| crystal | symmetry | functional | result |
|---|---|---|---|
| tetragonal SrPdAl3 | I4mm | DFT (r2SCAN) | bare plasma frequency ωpl 5.45 eV; rms band velocity at the Fermi level 7.65 ×10⁵ m/s; ρλ 13.1 ×10⁻¹⁶ Ω m²; ħω_p,min 5.32 eV; ωp,max 5.51 eV; ρλ along the most favorable axis 12.4 ×10⁻¹⁶ Ω m² |
| rhombohedral LaSc2MgPd4 | R-3m | DFT (r2SCAN) | bare plasma frequency ωpl 3.21 eV; rms band velocity at the Fermi level 3.32 ×10⁵ m/s; ρλ 18.1 ×10⁻¹⁶ Ω m²; ħω_p,min 2.51 eV; ωp,max 3.51 eV; ρλ along the most favorable axis 15.5 ×10⁻¹⁶ Ω m² |
| trigonal Pd3Pt4Ag2 | P3m1 | DFT (r2SCAN) | bare plasma frequency ωpl 6.23 eV; rms band velocity at the Fermi level 4.98 ×10⁵ m/s; ρλ 7.16 ×10⁻¹⁶ Ω m²; ħω_p,min 3.98 eV; ωp,max 7.09 eV; ρλ along the most favorable axis 5.36 ×10⁻¹⁶ Ω m² |
| tetragonal Ag5Zn4Sn | P4/mmm | DFT (r2SCAN) | bare plasma frequency ωpl 7.55 eV; rms band velocity at the Fermi level 12.0 ×10⁵ m/s; ρλ 10.8 ×10⁻¹⁶ Ω m²; ħω_p,min 6.77 eV; ωp,max 7.91 eV; ρλ along the most favorable axis 9.79 ×10⁻¹⁶ Ω m² |
| trigonal Ba3EuNb2O9 | P-3m1 | DFT (r2SCAN) | bare plasma frequency ωpl 1.00 eV; rms band velocity at the Fermi level 1.36 ×10⁵ m/s; ρλ 105 ×10⁻¹⁶ Ω m²; ħω_p,min 0.95 eV; ωp,max 1.08 eV; ρλ along the most favorable axis 93.1 ×10⁻¹⁶ Ω m² |
| tetragonal Zn2Al | I4/mmm | DFT (r2SCAN) | bare plasma frequency ωpl 11.21 eV; rms band velocity at the Fermi level 16.1 ×10⁵ m/s; ρλ 6.48 ×10⁻¹⁶ Ω m²; ħω_p,min 11.18 eV; ωp,max 11.22 eV; ρλ along the most favorable axis 6.39 ×10⁻¹⁶ Ω m² |
| monoclinic Y6PdSe2S3 | C2/m | DFT (r2SCAN) | bare plasma frequency ωpl 2.70 eV; rms band velocity at the Fermi level 3.69 ×10⁵ m/s; ρλ 27.2 ×10⁻¹⁶ Ω m²; ħω_p,min 2.10 eV; ωp,max 3.17 eV; ρλ along the most favorable axis 21.7 ×10⁻¹⁶ Ω m² |
| Mo3Ni3C | Fd-3m | DFT (r2SCAN) | bare plasma frequency ωpl 2.31 eV; rms band velocity at the Fermi level 1.49 ×10⁵ m/s; ρλ 15.2 ×10⁻¹⁶ Ω m²; degree of transport spin polarisation 11 % |
| rhombohedral Sc4NiRh2Pd | R-3m | DFT (r2SCAN) | bare plasma frequency ωpl 5.50 eV; rms band velocity at the Fermi level 5.80 ×10⁵ m/s; ρλ 9.84 ×10⁻¹⁶ Ω m² |
| tetragonal SrY2Ag | P4mm | DFT (r2SCAN) | bare plasma frequency ωpl 2.50 eV; rms band velocity at the Fermi level 4.14 ×10⁵ m/s; ρλ 35.3 ×10⁻¹⁶ Ω m²; ħω_p,min 1.12 eV; ωp,max 2.96 eV; ρλ along the most favorable axis 25.9 ×10⁻¹⁶ Ω m² |
| trigonal SrZrPt2Ga2 | P-3m1 | DFT (r2SCAN) | bare plasma frequency ωpl 4.05 eV; rms band velocity at the Fermi level 4.51 ×10⁵ m/s; ρλ 15.2 ×10⁻¹⁶ Ω m²; ħω_p,min 3.03 eV; ωp,max 4.47 eV; ρλ along the most favorable axis 13.3 ×10⁻¹⁶ Ω m² |
| Zr2TiNi3PdAs4 | Pm | DFT (r2SCAN) | bare plasma frequency ωpl 0.89 eV; rms band velocity at the Fermi level 1.85 ×10⁵ m/s; ρλ 123 ×10⁻¹⁶ Ω m²; ħω_p,min 0.65 eV; ωp,max 1.05 eV; ρλ along the most favorable axis 85.6 ×10⁻¹⁶ Ω m² |
| monoclinic CaAu3Ga3 | P2_1/m | DFT (r2SCAN) | bare plasma frequency ωpl 4.20 eV; rms band velocity at the Fermi level 6.03 ×10⁵ m/s; ρλ 18.4 ×10⁻¹⁶ Ω m²; ħω_p,min 3.21 eV; ωp,max 5.28 eV; ρλ along the most favorable axis 12.4 ×10⁻¹⁶ Ω m² |
| orthorhombic Sr4NiGa3 | Pmm2 | DFT (r2SCAN) | bare plasma frequency ωpl 2.62 eV; rms band velocity at the Fermi level 3.25 ×10⁵ m/s; ρλ 24.9 ×10⁻¹⁶ Ω m²; ħω_p,min 1.84 eV; ωp,max 3.05 eV; ρλ along the most favorable axis 19.6 ×10⁻¹⁶ Ω m² |
| Sc7Au3N2 | Cmmm | DFT (r2SCAN) | bare plasma frequency ωpl 2.35 eV; rms band velocity at the Fermi level 2.03 ×10⁵ m/s; ρλ 21.9 ×10⁻¹⁶ Ω m²; ħω_p,min 1.52 eV; ωp,max 3.00 eV; ρλ along the most favorable axis 14.3 ×10⁻¹⁶ Ω m² |
| Pd2O2F3 | C2/c | DFT (r2SCAN) | bare plasma frequency ωpl 1.47 eV; rms band velocity at the Fermi level 2.24 ×10⁵ m/s; ρλ 54.9 ×10⁻¹⁶ Ω m²; ħω_p,min 0.25 eV; ωp,max 1.83 eV; ρλ along the most favorable axis 35.2 ×10⁻¹⁶ Ω m² |
| monoclinic ScZrCoGe2 | C2/m | DFT (r2SCAN) | bare plasma frequency ωpl 2.15 eV; rms band velocity at the Fermi level 2.76 ×10⁵ m/s; ρλ 31.5 ×10⁻¹⁶ Ω m²; ħω_p,min 1.69 eV; ωp,max 2.71 eV; ρλ along the most favorable axis 21.6 ×10⁻¹⁶ Ω m² |
| URh2B2C | I4/mmm | DFT (r2SCAN) | bare plasma frequency ωpl 2.99 eV; rms band velocity at the Fermi level 4.05 ×10⁵ m/s; ρλ 23.8 ×10⁻¹⁶ Ω m²; ħω_p,min 2.88 eV; ωp,max 3.20 eV; ρλ along the most favorable axis 22.8 ×10⁻¹⁶ Ω m² |
| LaMg2PtGe | I4mm | DFT (r2SCAN) | bare plasma frequency ωpl 4.43 eV; rms band velocity at the Fermi level 6.87 ×10⁵ m/s; ρλ 17.5 ×10⁻¹⁶ Ω m²; ħω_p,min 4.20 eV; ωp,max 4.85 eV; ρλ along the most favorable axis 16.6 ×10⁻¹⁶ Ω m² |
| orthorhombic Sc2Pt3Al5 | Cmc2_1 | DFT (r2SCAN) | bare plasma frequency ωpl 3.52 eV; rms band velocity at the Fermi level 4.44 ×10⁵ m/s; ρλ 18.4 ×10⁻¹⁶ Ω m²; ħω_p,min 1.75 eV; ωp,max 5.09 eV; ρλ along the most favorable axis 8.95 ×10⁻¹⁶ Ω m² |
| hexagonal BaLaS2 | P6_3/mmc | r²SCAN+rVV10 | bare plasma frequency ωpl 3.38 eV; rms band velocity at the Fermi level 5.12 ×10⁵ m/s; ρλ 23.0 ×10⁻¹⁶ Ω m²; ħω_p,min 3.35 eV; ωp,max 3.42 eV; ρλ along the most favorable axis 21.8 ×10⁻¹⁶ Ω m² |
| monoclinic Sr2AmOsO6 | P2_1/c | DFT (r2SCAN) | bare plasma frequency ωpl 0.14 eV; rms band velocity at the Fermi level 0.97 ×10⁵ m/s; ħω_p,min 0.11 eV; ωp,max 0.16 eV; degree of transport spin polarisation 100 % |
| tetragonal Sc2RuInC | P4/mmm | DFT (r2SCAN) | bare plasma frequency ωpl 4.54 eV; rms band velocity at the Fermi level 5.04 ×10⁵ m/s; ρλ 12.4 ×10⁻¹⁶ Ω m²; ħω_p,min 4.29 eV; ωp,max 5.01 eV; ρλ along the most favorable axis 10.1 ×10⁻¹⁶ Ω m² |
| cubic ZnCr5Se8 | F-43m | DFT (r2SCAN) | bare plasma frequency ωpl 1.35 eV; rms band velocity at the Fermi level 1.89 ×10⁵ m/s; ρλ 54.4 ×10⁻¹⁶ Ω m²; degree of transport spin polarisation 100 % |
| orthorhombic Zr2Co2Ir | Immm | DFT (r2SCAN) | bare plasma frequency ωpl 3.04 eV; rms band velocity at the Fermi level 2.74 ×10⁵ m/s; ρλ 15.5 ×10⁻¹⁶ Ω m²; ħω_p,min 2.72 eV; ωp,max 3.32 eV; ρλ along the most favorable axis 13.7 ×10⁻¹⁶ Ω m² |
| orthorhombic Pd2RhS4 | Imma | DFT (r2SCAN) | bare plasma frequency ωpl 2.52 eV; rms band velocity at the Fermi level 2.70 ×10⁵ m/s; ρλ 22.4 ×10⁻¹⁶ Ω m²; ħω_p,min 2.37 eV; ωp,max 2.73 eV; ρλ along the most favorable axis 18.7 ×10⁻¹⁶ Ω m² |
| CaC12 | P6/mmm | r²SCAN+rVV10 | bare plasma frequency ωpl 5.28 eV; rms band velocity at the Fermi level 7.40 ×10⁵ m/s; ρλ 13.5 ×10⁻¹⁶ Ω m²; ħω_p,min 2.49 eV; ωp,max 6.22 eV; ρλ along the most favorable axis 9.91 ×10⁻¹⁶ Ω m² |
| tetragonal LiTi2CoIr2Al2 | P-4m2 | DFT (r2SCAN) | bare plasma frequency ωpl 3.01 eV; rms band velocity at the Fermi level 2.82 ×10⁵ m/s; ρλ 16.2 ×10⁻¹⁶ Ω m²; ħω_p,min 2.68 eV; ωp,max 3.16 eV; ρλ along the most favorable axis 14.4 ×10⁻¹⁶ Ω m² |
| rhombohedral Ce2Fe17H3 | R-3m | DFT (r2SCAN) | bare plasma frequency ωpl 2.40 eV; rms band velocity at the Fermi level 1.91 ×10⁵ m/s; ρλ 26.1 ×10⁻¹⁶ Ω m²; ħω_p,min 2.30 eV; ωp,max 2.58 eV; ρλ along the most favorable axis 23.9 ×10⁻¹⁶ Ω m² |
| orthorhombic CaMg14Sb | Amm2 | DFT (r2SCAN) | bare plasma frequency ωpl 4.13 eV; rms band velocity at the Fermi level 6.24 ×10⁵ m/s; ρλ 19.6 ×10⁻¹⁶ Ω m²; ħω_p,min 3.78 eV; ωp,max 4.31 eV; ρλ along the most favorable axis 18.1 ×10⁻¹⁶ Ω m² |
| orthorhombic Fe3Zn10 | Fmm2 | DFT (r2SCAN) | bare plasma frequency ωpl 4.02 eV; rms band velocity at the Fermi level 5.08 ×10⁵ m/s; ρλ 23.3 ×10⁻¹⁶ Ω m²; ħω_p,min 3.98 eV; ωp,max 4.09 eV; ρλ along the most favorable axis 21.4 ×10⁻¹⁶ Ω m² |
| trigonal Ca2Ni4SnSi | P-3m1 | DFT (r2SCAN) | bare plasma frequency ωpl 5.17 eV; rms band velocity at the Fermi level 5.83 ×10⁵ m/s; ρλ 11.2 ×10⁻¹⁶ Ω m²; ħω_p,min 2.50 eV; ωp,max 6.08 eV; ρλ along the most favorable axis 8.34 ×10⁻¹⁶ Ω m² |